Simulation summary

Pb2ZrTiO6 [Imm2], +1.5% shear strain between [001] and [010] by PBE → theoretical bandgap energy 2.3 eV
PtRh [R-3m, #166], +3.6% shear strain between [1-100] and [11-20] by r²SCAN → theoretical bandgap energy 0.0 eV
ZnCdCu2O4 [P4/mmm, #123] by r²SCAN → theoretical bandgap energy 0.0 eV
Zn7CdS8 [P3m1, #156], +5.4% shear strain between [0001] and [1-100] by HSE06@PBE → theoretical bandgap energy 2.5 eV
InN [F-43m, #216], +2% biaxial strain in the (111) plane by HSE03 (remark: doubtful: the step to a band edge, which was taken from another method's bands, may not hold here) → theoretical bandgap energy 0.0 eV; vs observed: unstrained InN (zincblende, F-43m): band gap 0.61 eV (direct)
WNbS4 [P-6m2, #187], +2.25% shear strain between [1-100] and [11-20] by PBE → theoretical bandgap energy 0.0 eV
InY2AlN4 [P-4m2] by HSE06@PBE → theoretical bandgap energy 1.2 eV
anatase HfO2 by LDA (VWN) → theoretical bandgap energy 4.3 eV; vs observed: HfO2 (phase not stated): band gap 5.68 eV (approximate value)
ZnMgO2 [P-4m2, #115], +1.5% biaxial strain in the (001) plane by GW (G0W0 from PBE) → theoretical bandgap energy 3.6 eV; vs observed: Mg0.5Zn0.5O (alloy): band gap 4.5 eV (film, metastable solid solution)
W4SSe6Te [Cm, #8], -2.25% biaxial strain in the (100) plane by r²SCAN → theoretical bandgap energy 1.1 eV
HgZnSe2 [P3m1], -1% uniaxial strain along [0001] by PBEsol → theoretical bandgap energy 0.0 eV
AlScO3 [C2/m, #12], on the lattice of GaAlO3 by PBEsol → theoretical bandgap energy 4.0 eV
cassiterite (SnO2), +2% biaxial strain in the (001) plane by GW (G0W0 from PBE) → theoretical bandgap energy 1.6 eV; vs observed: SnO2 (P42/mnm): band gap 3.6 eV (n-type)
Zr4Hf3N7 [C2/m], +3% biaxial strain in the (001) plane by r²SCAN+rVV10 → theoretical bandgap energy 0.0 eV
AgAuSe [Cmcm], on the lattice of AgAuS by PBEsol (remark: doubtful: the gap is so narrow that the bands may be crossed or inverted) → theoretical bandgap energy 0.0 eV
AlInPAs [R3m, #160] by GW (G0W0 from PBE) → theoretical bandgap energy 1.3 eV
VMoS4 [P-3m1, #164], +1% uniaxial strain along [1-100], other dimensions held by LAK → theoretical bandgap energy 0.0 eV
ZnMg5O6 [P31m, #157], +1% biaxial strain in the (10-10) plane by r²SCAN → theoretical bandgap energy 3.6 eV
NbTa2PS10 [Pmm2, #25], at 0.5 GPa by r²SCAN → theoretical bandgap energy 0.0 eV
Pb3S2Se [C2/m] by HSE03 → theoretical bandgap energy 0.8 eV
Ti3HfO8 [Cmmm, #65], +0.75% biaxial strain in the (010) plane by GFN1-xTB (tight binding) → theoretical bandgap energy 1.5 eV
Al2Li3 [R-3m, #166], +2% biaxial strain in the (0001) plane by PBEsol → theoretical bandgap energy 0.0 eV
HfGe2SiO8 [Immm, #71] by HSE06@PBE → theoretical bandgap energy 3.8 eV
WGeSi [Amm2, #38], +2% uniaxial strain along [010] by r²SCAN → theoretical bandgap energy 0.0 eV